First-principles data

Task: estimate the GGA-PBE result for AgBi2CoY2 (11-20) (space group R3m) (thickness t = 9.3 Å).
Answer: electron affinity 3.53 eV

Task: estimate the rev-vdW-DF2 result for a nanosheet of BiSb3Se3Te3 (space group Cm) (2 layers thick).
Answer: electron affinity 4.91 eV

Task: estimate the PBEsol+D3 result for chalcopyrite silver indium disulfide (110) (thickness t = 4.1 Å).
Answer: electron affinity 3.91 eV

Task: estimate the TPSS result for ordered Mg0.5Zn0.5O (11-20) (space group P3m1) (thickness t = 9.9 Å).
Answer: electron affinity 3.59 eV